Calculated properties

crystal  case  method  remark  E_vac(with adsorbate) − E_vac(without adsorbate) [eV]
α-cristobalite SiO2(101) with OSiMe3 and OH coverages of 2.4 and 2.4 nm⁻²  reacted ClF3 (split into CH3Cl (with CH3 from the slab, with no bond to the surface), CH3F (with CH3 from the slab, with no bond to the surface) and 2 × F (on Si)), coverage 0.61 × 10¹⁴ cm⁻²  r2SCAN on r2SCAN+rVV10 geometries  one of several forms of this termination; other products may be lower  0.19
bare α-Al2O3 (0001) substrate  intact adsorbed SiF4, coverage 0.73 × 10¹⁴ cm⁻²  r2SCAN on r2SCAN+rVV10 geometries  partly dissociated, with a bond stretched by over 18%; a bond of the surface opens  0.41